{"formula": "baddeleyite-type hafnium(IV) oxide", "case": "F-on-O substitution complexed with a Ti-on-Hf substitution, charge -1, spin 1, on the O site with 3 Hf at a mean 2.08 Å, about C1 symmetry, nucleus: F with 2 Hf at 2.10 to 2.22 Å and 1 Ti at 2.22 Å, part of the defect, 2.22 Å from the atom with the most spin", "xc": "DFT-HSE06", "Voronoi spin population of the atom [electrons]": 0.038, "p-orbital spin population in the atom's PAW sphere [electrons]": 0.004}